| Formula | Case | Theory | Remark | s-channel spin population in the atom's projector augmented-wave sphere [electrons] | l = 1 projected spin population in the atom's PAW augmentation sphere [electrons] | d-orbital spin population in the atom's PAW sphere [electrons] |
|---|---|---|---|---|---|---|
| reduced-density amorphous InGaZnO4 (ρ = 5.53 g cm⁻³) | In atom (neighbours O at 2.05, 2.08, 2.11, 2.20 and 2.25 Å; nearest metal Zn at 3.01 Å; 4.55 Å from the defect) at an O vacancy (charge +1; the missing O was bonded to 3 In and 1 Ga; nearest metals In at 1.8 Å, Ga at 2.0 Å, In at 2.5 Å, In at 2.6 Å and Zn at 3.2 Å) | HSE06 on r²SCAN geometries | a learned potential made the glass; this form is never the stable one in HSE06 | 0.002 | 0.000 | 0.001 |